Computed values

Task: estimate the PBE+D3(BJ) result for InB3P2Sb2 (11-20) in R3m (film thickness 9.3 Å).
Answer: ionization energy 4.68 eV

Q: What does BLYP give for Li2Zn2AsP in P-4m2?
A: The calculated bandgap energy is 0.66 eV.

Task: estimate the optB88-vdW result for ordered W0.8Mo0.2 (010) in Fmmm (film thickness 8.9 Å) (remark: doubtful).
Answer: near-Fermi-level density of states (DOS, window half-width ≈ 0.2 eV) 0.804 states/eV per atom

Task: estimate the GGA-PBEsol result for PtNi3Al4 (100) in Cmmm (film thickness 8.7 Å).
Answer: E_vac − EF 4.27 eV

Task: estimate the GGA-PBEsol result for As_Si (8-fold site) in BaIn4Si3 in P4/mmm (16.7% As substitution).
Answer: near-Fermi-level density of states (DOS, window half-width ≈ 0.4 eV) 0.452 states/eV per atom

Task: estimate the GGA-PBE result for Sr2ZrTiO6 in P4/mmm.
Answer: crystallographic density Dx 5.099 g/cm^3, mean nearest-neighbour distance 2.163 angstrom, a 5.720 angstrom, unit-cell parameter c 4.083 angstrom and mean nearest-neighbour (NN) distance of strontium for a coordination number of 12 2.870 angstrom

Q: What does r²SCAN give for ordered CuSe0.5Te0.5 in Pmm2?
A: The near-Fermi-level density of states (DOS, window half-width ≈ 0.4 eV) is 0.411 states/eV per atom.

Task: estimate the HSE result for a 2D slab of Hf3S5Se.
Answer: calculated largest spacing between adjacent energy levels near the Fermi level 2.042 eV and calculated gap between the highest occupied and lowest unoccupied levels 2.042 eV

Task: estimate the GGA-PBEsol result for LaBa2TaO6 (010) in C2/m (film thickness 9.1 Å).
Answer: CBM depth below vacuum 2.92 eV

Task: estimate the GGA-PBE result for V_Ga⁰ (site 1 of 3) in ordered In0.5Ga0.5N in P3m1 (pure-element reservoirs, 36-atom supercell) (remark: doubtful: it includes the strain energy of another functional's geometry).
Answer: E_form 7.07 eV

Task: estimate the GGA-PBEsol result for ordered NiGe0.5Si0.5 (010) in P2_1/m (film thickness 6.8 Å) (remark: doubtful: it includes the strain energy of another functional's geometry).
Answer: specific surface energy 1.85 J/m2

Q: What does r²SCAN give for the (010) surface of Y2Sc3N5 in Immm (9.3 Å film)?
A: The CBM depth below vacuum is 2.87 eV.

Q: What does r²SCAN give for A15 Nb3Pb in Pm-3n (remark: doubtful)?
A: The near-Fermi-level density of states (DOS, window half-width ≈ 0.4 eV) is 0.960 states/eV per atom.

Task: estimate the MACE-MPA-0 (machine-learned potential) result for Cd2In2AlGaO8 in R3m.
Answer: modulus of rigidity (Hill average) 40.21 GPa, polycrystalline Young's modulus (Hill) 110.1 GPa, c11 193.8 GPa, c12 104.5 GPa, c13 105.5 GPa and c33 252.4 GPa

Task: estimate the SevenNet-l3i5 (machine-learned potential) result for As_S in ordered MgS0.25Se0.75 in Pm (1-in-4 replacement).
Answer: substitutional energy 2.25 eV

Q: What does PBE+D3(BJ) give for Bi_S (site 3 of 4) in W3MoS4Se4 in P3m1 (1-in-12 replacement) (remark: doubtful)?
A: The total magnetization of the cell is 0.495 μB and the largest local spin magnetic moment μ_spin is 0.075 μB.

Task: estimate the LDA result for P_As⁰ in In2AlP2As in P-3m1 (pure-element reservoirs, 24-atom supercell).
Answer: E_form 0.06 eV

Task: estimate the revPBE+D3(BJ)-ATM result for NbMoSe2Te2 in P-6m2 (remark: doubtful).
Answer: near-Fermi-level density of states (DOS, window half-width ≈ 0.4 eV) 0.470 states/eV per atom

Q: What does GGA-PBE give for ilmenite KSbO3 (11-20) (film thickness 11.0 Å)?
A: The CBM depth below vacuum is 3.96 eV.

Q: What does LDA give for C_Si in Pt5InSi in P4/mmm (1-in-4 replacement)?
A: The substitutional energy is 5.01 eV.

Task: estimate the LDA result for V_P⁰ (next to 4 In) in ordered In0.5Ga0.5P in P3m1 (periodic cell with 32 atoms).
Answer: mean outward NN displacement Δr around the defect -0.269 angstrom and maximum displacement of a host atom from its unrelaxed position 0.282 angstrom

Q: What does PBE+D3(BJ) give for Bi4Sb4TeSe11 in Pm?
A: The E_form is -0.33 eV/atom.

Q: What does GGA-PBE give for the (110) surface of HfTiN2 in P4/mmm (4.3 Å film)?
A: The E_vac − EF is 2.37 eV.

Q: What does rVV10 give for Br_Cl⁰ (site 1 of 2) in ordered RuCl1.5Br1.5 in Amm2 (periodic cell with 32 atoms)?
A: The mean outward NN displacement Δr around the defect is 0.006 angstrom and the maximum displacement of a host atom from its unrelaxed position is 0.048 angstrom.